Q: What does r2SCAN give for Ti4Nb3In (space group P4/mmm)?
A: The ΔE_f is -0.06 eV per atom.

As measured, NaH2PO4·H2O (Pna21) has a refractive index of 1.4852 (orthorhombic, at 589 nm). As measured, NaPO3(H2O)2 (triclinic) has a size of the birefringence of 0.009 (at 589 nm).
Q: What does r²SCAN shifted to the HSE06 gap give for NaH₂PO₄·H₂O (space group Pna2₁, orthorhombic)?
A: The long-wavelength refractive index is 1.48, the electronic dielectric constant is 2.20, the real part of the complex refractive index at 589 nm is 1.49, the Δn (long-wavelength limit) is 0.038, the refractive-index anisotropy at 589 nm is 0.039 and the V_d is 86.